Computed values

With rev-vdW-DF2, we obtain for the (11-20) surface of TaMoN (space group R3m) (5.9 Å film) a D(E) averaged from about 0.2 eV below to about 0.2 eV above E<sub>F</sub> of 0.625 states/eV per atom. Calculations on the (001) surface of NaCdSbS<sub>3</sub> (space group C2/c) (16.5 Å film) with HSE06 yield an EA of 2.50 eV. With HISS, we obtain for a 2D sheet of NiCl<sub>2</sub> (space group P6<sub>3</sub>mc) (3 layers) an EA of 3.72 eV. With SevenNet-l3i5+D3(BJ) (machine-learned potential), we obtain for Bi<sub>Se</sub> (site 4 of 6) in ordered Hf<sub>0.75</sub>Ti<sub>0.25</sub>S<sub>0.5</sub>Se<sub>1.5</sub> (space group P3m1) (1 in 18) a ΔE<sub>sub</sub> of 2.71 eV. With PET-OMAD-S (machine-learned potential), we obtain for V<sub>Ge</sub><sup>0</sup> in Ba<sub>3</sub>Zn<sub>4</sub>Ge<sub>2</sub> (space group C2/m) (27-atom cell, from the pure elements) an E<sub>f</sub> of 1.67 eV. Calculations on Ir<sub>Sr</sub> in Sr<sub>2</sub>CuO<sub>3</sub> (space group Immm) (1 in 10) with r2SCAN yield a D(E) averaged from about 0.4 eV below to about 0.4 eV above E<sub>F</sub> of 0.263 states/eV per atom. With r2SCAN, we obtain for the (100) surface of BaSe<sub>2</sub>S (space group P-42<sub>1</sub>m) (10.6 Å film) an EA of 3.86 eV. With r2SCAN, we obtain for Pt<sub>2</sub>Cu (space group I4/mmm) a D(E) averaged from about 0.2 eV below to about 0.2 eV above E<sub>F</sub> of 1.167 states/eV per atom and a Fermi-surface average of v<sub>F</sub> of 3.706 10⁵ m/s. Calculations on WPt3Cu2 (space group P4/mmm) with OFR2 yield a D(E) averaged from about 0.4 eV below to about 0.4 eV above E<sub>F</sub> of 0.621 states/eV per atom. With r2SCAN+rVV10, we obtain for the (110) surface of MnPt3Cu (space group Cmcm) (7.6 Å film) (remark: not the ground state) a WF of 4.99 eV. Calculations on V<sub>In</sub><sup>0</sup> (next to 1 As, 2 P and 1 Sb) in ordered InP<sub>0.75</sub>As<sub>0.125</sub>Sb<sub>0.125</sub> (space group Amm2) (32-atom cell) with HSE06 yield a calculated HOMO-LUMO energy gap ΔE<sub>HL</sub> of 0.000 eV. With vdW-DF-cx, we obtain for S<sub>Se</sub><sup>0</sup> (site 2 of 4) in TaPt<sub>2</sub>S<sub>2</sub>Se<sub>4</sub> (space group P3m1) (36-atom cell, from the pure elements) (remark: doubtful: it includes the strain energy of another functional's geometry) an E<sub>f</sub> of -0.70 eV. Calculations on Ir<sub>3</sub>Se<sub>2</sub>Te<sub>4</sub> (space group C2/m) with HSEsol yield a calculated energy gap of 0.00 eV. With r2SCAN, we obtain for Au substituting for Co (9-fold site) in ZrCoZn (space group P31m) (1 in 9) (remark: doubtful) a length of lattice vector a of 7.024 Å, a unit cell dimension c of 3.311 Å, an average bond length at the dopant site (9 nearest neighbors) of 2.788 Å and a volume change per atom of 3.621 %. With HSE06, we obtain for the (10-10) surface of Ti6PtTe2 (space group P-62m) (12.5 Å film) a WF of 3.83 eV. Calculations on Rb<sub>10</sub>CuAuO<sub>4</sub>Te<sub>2</sub> (space group I4/mmm) with RS-DDH yield an E<sub>onset</sub> (α = 10 μm⁻¹) of 4.739 eV, an optical reflectivity at a wavelength of 589 nm of 7.524 %, a refractive index at 589 nm of 1.756, an extinction coefficient k at 589 nm of 0.000, a refractive index at 193 nm of 2.359 and an extinction coefficient k at 193 nm of 0.674. With HSE12, we obtain for the (100) surface of wurtzite-derived Mg<sub>2</sub>SbN<sub>3</sub> (15.4 Å film) a calculated smallest valence-to-conduction band gap at the same k-point of 3.126 eV. With r2SCAN+D3(BJ), we obtain for HfTiZr2Se2O10 (space group Cm) an average distance from Hf to its 8 nearest neighbors of 2.172 Å and an average distance from Ti to its 8 nearest neighbors of 2.077 Å. With HSEsol, we obtain for a (11-20)-cut slab of YbZnSn (about 9 Å thick, with Pb for the outermost Sn) a calculated energy gap of 0.00 eV. Calculations on a neutral Zn vacancy (site 1 of 3) in Cd3HgZn3S7 (space group R3m) (42-atom cell) with r2SCAN yield an average outward displacement of the defect's nearest neighbors of 0.071 Å and a greatest distance moved by any host atom of 0.256 Å. Calculations on Sn<sub>Ag</sub><sup>0</sup> in MgAgSn (space group F-43m) (24-atom cell, from the pure elements) with r2SCAN (remark: doubtful) yield an E<sub>f</sub> of 0.36 eV. Calculations on HfPdGa<sub>2</sub> (space group Pnma) with PET-MAD-S 1.6 (machine-learned potential) yield a modulus of rigidity (Hill average) of 67.19 GPa, a Young's modulus (Voigt–Reuss–Hill average) of 172.5 GPa, a Hill-averaged Poisson ratio of 0.283, a polycrystalline longitudinal elastic wave velocity v<sub>l</sub> of 4.541 km/s, a transverse wave speed c<sub>T</sub> in a polycrystalline solid of 2.497 km/s and a θ<sub>D</sub>^el of 326.5 K. Calculations on Bi<sub>i</sub><sup>0</sup> in La<sub>6</sub>P<sub>3</sub>As<sub>2</sub>Bi (space group C2/m) (36-atom cell, from the pure elements) with PET-OMat-S (machine-learned potential) yield an E<sub>f</sub> of 2.58 eV. Calculations on Au<sub>3</sub>Ag<sub>3</sub>In<sub>2</sub> (space group P3m1) with PBEsol yield a calculated energy gap of 0.00 eV.